Simulation summary

| compound | symmetry | theory | remark | formation energy from the elements [eV per atom] |
|---|---|---|---|---|
| Ru₂SnSi | P2₁, no. 4 | DFT (PBE) | doubtful: it includes the strain energy of another functional's geometry | -0.1 |
| Cs₆TiCrO₇ | Pc, no. 7 | PBE+U | - | -2.2 |
| NbWSSe₃ | P3m1, no. 156 | rev-vdW-DF2 | - | -0.8 |
| NiCu₂Al₅ | Pmm2, no. 25 | PET-OMat-S (machine-learned potential) | - | -0.2 |